Calculated properties

r2SCAN predicts that BaSn₂O₅ (P2₁2₁2₁, orthorhombic) has a magnetic moment of 0.00 μB/atom.